First-principles data

the aqueous cleavage of the Ti-O bond of TiF3-OSi(OH)3 (a cluster model of a silicate of Ti) by HCl (3 further explicit waters, etchant at 1 mol/L, its parts already together, a path on which the metal first binds the new group) was studied in ωB97M-V/C-PCM//B3LYP-D4 (remark: this method missed its lab check; rough, as its top isn't a saddle; the metal has fewer neighbors than in many solids, so may react far more easily than its film; the metal may hold too few waters; ωB97M-V's barriers on metals are below measured ones; forms with a further bridge, which can be much lower, were left out), where its activation free energy at 25 °C (largest rise from the reactants or any earlier minimum) equals 48.7 kJ/mol and its base-10 logarithm of the per-bond Eyring rate in s⁻¹ at 25 °C and a pre-associated etchant concentration of 1 mol L⁻¹ equals 4.3.
An N atom (bonded to H, and to 3 Rh of the surface) of intact adsorbed NH on clean Rh(111) surface (adsorbed at an areal density of 1.01/nm²) was studied in r2SCAN ΔSCF on r2SCAN+rVV10 geometries, where its N 1s BE (vs. EF, one-point calibration to experiment) equals 397.61 eV.
An In atom (bonded to 5 O; 3.12 Å from the defect) at an O vacancy holding one H (charge +1; as H on metal; the missing O was bonded to 2 In and 1 Ga; nearest metals Ga at 1.9 Å, In at 2.7 Å, Ga at 3.0 Å, Ga at 3.2 Å and In at 3.2 Å) in amorphous indium gallium oxide with an atomic In:Ga ratio of 1:2 was studied in DFT (r2SCAN) (remark: such values missed their lab check, which had only other elements; a learned potential made the glass), where its quadrupole coupling constant C_Q of ¹¹⁵In equals 199 MHz and its EFG tensor asymmetry equals 0.73.
An In atom (bonded to 6 O at 2.08 to 2.53 Å) in amorphous In-Ga-Zn oxide (In:Ga:Zn = 3:2:1) (defect-free, quenched sample 7) was studied in HSE06 on r2SCAN geometries (remark: such values missed their lab check, which had only other elements; a learned potential made the glass), where its quadrupole coupling constant C_Q of ¹¹⁵In equals 241 MHz.
Within r2SCAN+rVV10, the reaction Si-C + CH3OH → Si-OCH3 + H-C of one molecule with one Si-C bond in Si28B24N54C8H10 model of amorphous SiBCN with 8 at.% hydrogen (single typical site: bond length 1.81 Å, Si under attack with 2 N and 2 C neighbors, departing C with 2 B and 2 Si neighbors and angles to the bond of 81°, 104° and 132°) (remark: this method missed its lab check on reaction energies; the glass is a bond-switching model; other bonds change too; this glass's gap and easiest reactions may be those of defects; the attacked bond doesn't fully break) is found to have a reaction Gibbs energy at 25 °C and 1 bar partial pressure of each gas of 2.57 eV, a reaction Gibbs energy at 400 °C and 1 bar partial pressure of each gas of 3.28 eV and a reaction Gibbs energy at 900 °C and 1 bar partial pressure of each gas of 4.18 eV.
Within PBE0-D3(BJ)//ωB97X-D3(BJ), the reactant complex of the gas-phase abstraction Cu(iPr-amd) + O → Cu(CH3CH(CH3)NC(CH2)NCH(CH3)CH3) + OH (triplet; iPr-amd: N,N'-diisopropylacetamidinate) (remark: not checked against measurements) is found to have a relative enthalpy ΔH at 298 K (isolated reactants taken as zero) of -267.4 kJ/mol.
Within rev-vdW-DF2, decomposition of adsorbed Ru(C2H5)Cl(CO)3 to adsorbed RuCl(CO)3 and adsorbed C2H5 on Al/Ru-terminated RuAl(110) (remark: this method puts whole depositions too far uphill; a ligand is bound by another atom than usual) is found to have a ΔE_rxn (species adsorbed separately) of -0.23 eV.
the P21/c monoclinic phase of Hf0.5Zr0.5O2 with Ca dopants at 6.25% of cation sites and charge-neutralizing O vacancies at 3.12% of sites (lattice-matched to the polar phase's (001) plane under +2% biaxial strain, own minimum-energy orientation, cation disorder from a single Hf15Zr15Ca2O62 SQS) was studied in HSE06 on r2SCAN+rVV10 geometries (remark: not checked against measurements), where its total energy difference with respect to the Pca2_1 ferroelectric film equals -79.1 meV per formula unit.
Within rev-vdW-DF2, the reaction TiCpCl3* → Ti(cyclo[CCHCHCHCH])Cl3* + H* on Al-terminated γ-TiAl(110) precovered with 3.7 CH3CH(CH2)CH3 per nm² (in-plane cell area 1.37 nm²) (remark: the surface itself rearranges; the layer rearranges into a higher form than its reference, and a lower one may exist; may include a further rebuilding of the surface) is found to have a r(C···H) of the scissile bond in the transition structure of 1.54 angstrom, a magnitude of the imaginary frequency at the transition state in the rigid-slab approximation of 969 cm-1, a q_Bader(ads) at the TS of -1.81 e and a zero-point energy correction to the forward activation energy of -0.21 eV.
interstitial O near the Ge(001)/HfO2 interface (5.9 Å into the amorphous HfO2 from interface 1, the upper (001) face of Ge against HfO2, bonded to 3 Hf + 1 O at charge 0, bonded to 3 Hf at charge -2) was studied in hybrid DFT (HSE06) (remark: one site in one model; one charge is only metastable; this method missed its lab check; includes rebonding), where its mass-weighted displacement ΔQ between charge states 0 and -1 equals 20.3 amu^½ Å.
The etch step (*N)Si(OH)3 + H2O(g) + H2O(g) → *NH + H2O(g) + Si(OH)4(g) (H2O breaking the last Si-N back bond, with a second H2O as the proton's relay; once the site has reacted with 2 H2O) on amorphous Si3N4 with 4.3 NH2 and 4.3 NH per nm² (at the Si that starts bonded to O at 1.62, O at 1.64, O at 1.64 and N at 1.75 Å, whose 1.75 Å bond breaks, 1.16 nm² cell) was studied in r2SCAN+rVV10 (remark: not checked against measurements; its edge-sharing tetrahedra may be unusually reactive; one patch of a glass that a learned potential made; one site of one small amorphous model; the surface is metastable, as it has a lower form), where its ΔE_rxn with reactants and products at infinite separation equals 0.04 eV, its final-state energy relative to the separated reactants (products still adsorbed) equals -1.69 eV and its total desorption energy of the two gaseous products equals 1.73 eV.
Within rev-vdW-DF2, an ordered monolayer of the phosphonic acid C11H23O3P (R-PO(OH)2 → RPO3H* + H*, R = undec-10-enyl, H* on a surface anion) on bare monoclinic WO3(001) (3.69 molecules per nm², 2 per cell) (remark: this kind of calculation missed its lab check; such changes were mostly too negative; protons moved, so the layer isn't quite the equation's product) is found to have a work function shift ΔΦ on coating (vacuum-level step, excluding band bending) of -1.76 eV.